DFT results

Compound & Symmetry & Case & Theory & Remark & Result \\
\hline
monoclinic ZrO2 & P21/c & Ge on Zr's site next to Ge on Zr's site, charge -2 & r2SCAN & such values missed their lab check & initial-state O 1s core-level binding energy shift relative to the pristine crystal for an atom 4.4 Å from the defect center -0.74 eV; initial-state O 1s core-level binding energy shift relative to the pristine crystal for an atom 4.9 Å from the defect center -0.51 eV \\
ordered Hf$_{0.5}$Zr$_{0.5}$O$_2$ & Pc & complex formed by C incorporated on the O sublattice and Si incorporated on the Hf sublattice (CO–SiHf), +2 charge state, polar o-phase, Hf and Zr ordered on alternate (001) planes, O site with O–Hf = 2.12–2.24 Å (×2) and O–Zr = 2.15–2.26 Å (×2) & r2SCAN & such values missed their lab check & initial-state O 1s core-level binding energy shift relative to the pristine crystal for an atom 3.3 Å from the defect center 0.34 eV; initial-state O 1s core-level binding energy shift relative to the pristine crystal for an atom 3.4 Å from the defect center 0.46 eV; initial-state O 1s core-level binding energy shift relative to the pristine crystal for an atom 3.5 Å from the defect center 0.22 eV \\
beta-gallium oxide & C2/m & complex formed by Al incorporated on the Ga sublattice and a Li interstitial (Al$_{Ga}$–Li$_{i}$), net charge +1, at the Ga lattice position having 6 O atoms 1.94 to 2.07 Å away & r2SCAN & such values missed their lab check & initial-state O 1s core-level binding energy shift relative to the pristine crystal for an atom 1.0 Å from the defect center 0.45 eV; initial-state O 1s core-level binding energy shift relative to the pristine crystal for an atom 2.0 Å from the defect center 0.25 eV; initial-state O 1s core-level binding energy shift relative to the pristine crystal for an atom 2.3 Å from the defect center 0.14 eV; initial-state O 1s core-level binding energy shift relative to the pristine crystal for an atom 2.5 Å from the defect center 0.52 eV; initial-state O 1s core-level binding energy shift relative to the pristine crystal for an atom 2.6 Å from the defect center 0.29 eV; initial-state O 1s core-level binding energy shift relative to the pristine crystal for an atom 2.9 Å from the defect center 0.11 eV \\
monoclinic hafnium oxide & - & complex formed by Al incorporated on the Hf sublattice and Y incorporated on the Hf sublattice (AlHf–YHf), charge state -2 & r2SCAN & such values missed their lab check & initial-state O 1s core-level binding energy shift relative to the pristine crystal, averaged over 2 atoms at 3.1 Å from the defect center (higher value of 2 inequivalent site types at that distance) -0.68 eV; initial-state O 1s core-level binding energy shift relative to the pristine crystal for an atom 3.3 Å from the defect center -1.21 eV; initial-state O 1s core-level binding energy shift relative to the pristine crystal for an atom 3.5 Å from the defect center -0.62 eV; O 1s binding energy shift from the defect-free crystal in the initial-state approximation, for one atom 3.9 Å from the defect centre (lower value of 2 site types at this distance) -0.57 eV; initial-state O 1s core-level binding energy shift relative to the pristine crystal for an atom 3.9 Å from the defect center (higher value of 2 inequivalent site types at that distance) -0.45 eV; initial-state O 1s core-level binding energy shift relative to the pristine crystal for an atom 4.2 Å from the defect center -0.62 eV \\
hexagonal lanthanum oxide & - & complex formed by N incorporated on the O sublattice and Si incorporated on the La sublattice (NO–SiLa), net charge +2, at the O lattice position having 4 La atoms 2.37 to 2.45 Å away & r2SCAN & such values missed their lab check & initial-state O 1s core-level binding energy shift relative to the pristine crystal for an atom 2.1 Å from the defect center 0.86 eV; initial-state O 1s core-level binding energy shift relative to the pristine crystal for an atom 2.2 Å from the defect center 2.06 eV; initial-state O 1s core-level binding energy shift relative to the pristine crystal for an atom 2.5 Å from the defect center 0.65 eV; initial-state O 1s core-level binding energy shift relative to the pristine crystal for an atom 2.6 Å from the defect center 0.79 eV; initial-state O 1s core-level binding energy shift relative to the pristine crystal for an atom 3.2 Å from the defect center -0.20 eV; initial-state O 1s core-level binding energy shift relative to the pristine crystal for an atom 3.5 Å from the defect center 0.29 eV \\
wurtzite zinc oxide & - & complex formed by Ag incorporated on the Zn sublattice and Sn incorporated on the Zn sublattice (AgZn–SnZn), charge state +1 & r2SCAN & such values missed their lab check & average change in oxygen 1s binding energy from its perfect-crystal value for 2 atoms 4.9 Å from the defect center (initial-state approximation) 0.61 eV \\
C-type yttrium oxide & - & complex formed by Hf incorporated on the Y sublattice and a H interstitial (Hf$_{Y}$–H$_{i}$), 0 charge state, on the 6-fold coordinated Y site (Y–O = 2.28 Å) & r2SCAN & such values missed their lab check & initial-state O 1s core-level binding energy shift relative to the pristine crystal for an atom 0.9 Å from the defect center 0.23 eV; initial-state O 1s core-level binding energy shift relative to the pristine crystal for an atom 2.4 Å from the defect center 0.33 eV; initial-state O 1s core-level binding energy shift relative to pristine bulk for an atom 2.8 Å from the defect center (3rd highest value among 3 inequivalent site types at that distance) -0.11 eV; initial-state O 1s core-level binding energy shift relative to the pristine crystal for an atom 2.8 Å from the defect center (2nd highest value among 3 inequivalent site types at that distance) -0.02 eV; initial-state O 1s BE shift vs. pristine bulk (one atom at 2.8 Å from the defect center, highest-valued of 3 distinct environments there) 0.36 eV; initial-state O 1s core-level binding energy shift relative to the pristine crystal for an atom 3.3 Å from the defect center 0.35 eV \\
tetragonal SrTiO3 & I4/mcm & La on Sr's site next to a vacancy of O, charge +3, on the O site with 2 Ti at 1.96 Å and 4 Sr at 2.67 to 2.85 Å & r2SCAN & such values missed their lab check & average change in oxygen 1s binding energy from its perfect-crystal value for 2 atoms 2.1 Å from the defect center (initial-state approximation) 0.12 eV; average change in oxygen 1s binding energy from its perfect-crystal value for 2 atoms 2.2 Å from the defect center (initial-state approximation) 0.16 eV; average change in oxygen 1s binding energy from its perfect-crystal value for 3 atoms 3.5 Å from the defect center (initial-state approximation) 0.17 eV; O 1s BE(defective) − BE(pristine), initial state only, 4-atom mean for the lower-valued of 2 kinds of site at 3.6 Å from the defect centre 0.03 eV; initial-state O 1s core-level binding energy shift relative to the pristine crystal for an atom 3.6 Å from the defect center (higher value of 2 inequivalent site types at that distance) 0.18 eV; initial-state O 1s core-level binding energy shift relative to the pristine crystal for an atom 4.0 Å from the defect center 0.06 eV \\
ZrSiO4 & I41/amd & F on O's site next to interstitial H, charge 0 & r2SCAN & such values missed their lab check & initial-state O 1s core-level binding energy shift relative to the pristine crystal for an atom 3.4 Å from the defect center -0.04 eV; initial-state O 1s core-level binding energy shift relative to the pristine crystal for an atom 3.5 Å from the defect center -0.02 eV; initial-state O 1s core-level binding energy shift relative to the pristine crystal for an atom 4.2 Å from the defect center 0.16 eV; initial-state O 1s core-level binding energy shift relative to the pristine crystal for an atom 4.9 Å from the defect center -0.16 eV \\